1. CdSnBiSb (I212121, orthorhombic): r2SCAN energy of mixing from CdSnBi2 and CdSnSb2 in the I-42d structure -0.115 meV/atom